formula & symmetry & system & method & remark & cell volume per atom [Å3/atom] \\
\hline
GaAl$_{2}$As$_{3}$ & P3m1, No. 156 & - & PET-OMat-S (machine-learned potential) & - & 23.6 \\
MgZnSe$_{2}$ & R3m, No. 160 & - & PBE+D4 & - & 24.7 \\
Pd$_{2}$SiGe & P2$_{1}$, No. 4 & -2% [010] uniaxial strain & PBEsol & doubtful: it relaxed to a cell whose proportions differ from the given one's by over 8% & 14.9 \\
CdZn$_{4}$Te$_{5}$ & I$\bar{4}$m2, No. 119 & - & LDA & - & 28.2 \\